[GFN1-xTB (tight binding)] monoclinic GeSi2N4 (Pm, No. 6): hole mass (harmonic mean over directions) = 1.975 m_e
[DFT-PBE] tetragonal LiAuRe2O8 (I-4, No. 82) (remark: doubtful): hole mass (harmonic mean over directions) = 2.001 m_e
[DFT (LDA)] ScGaAl2N4 (P3m1): hole mass (harmonic mean over directions) = 0.766 m_e
[DFT-PBE] orthorhombic Ti2N2O (Cmc21, No. 36), -2% axial strain in the [001] direction (remark: doubtful): hole mass (harmonic mean over directions) = 1.953 m_e
[revPBE] tetragonal KScTi2O6 (P4/mmm, No. 123): hole mass (harmonic mean over directions) = 1.198 m_e
[revPBE] tetragonal Pb2ZrSnO6 (P4/mmm, No. 123) (remark: doubtful): hole mass (harmonic mean over directions) = 1.721 m_e
[revPBE] tetragonal ordered AlAs0.5Sb0.5 (P-4m2, No. 115), +2% biaxial strain parallel to (001): hole mass (harmonic mean over directions) = 0.154 m_e, energy relative to the unstrained cell = 5.946 meV/atom, mean in-plane stress, positive in tension = 1.703 GPa
[DFT-PBE] monoclinic ordered In0.5Ga0.5P (Cm, No. 8): hole mass (harmonic mean over directions) = 0.178 m_e
[vdW-DF-cx] calcite-type ScBO3 (R-3c, No. 167), +2% biaxial strain parallel to (11-20): hole mass (harmonic mean over directions) = 1.633 m_e
[DFT-r2SCAN] Sr2BiNbO6 (I4/m): hole mass (harmonic mean over directions) = 0.428 m_e
[revTPSS] TaNbN2 (C2), -3.6% uniaxial strain along [100]: hole mass (harmonic mean over directions) = 0.766 m_e, energy relative to the unstrained cell = 30.29 meV/atom, uniaxial stress, positive in tension = -25.07 GPa
[DFT-PBEsol] Ruddlesden–Popper Li2SrNb2O7 (Cmcm, No. 63), -1% axial strain in the [010] direction (remark: doubtful): hole mass (harmonic mean over directions) = 2.574 m_e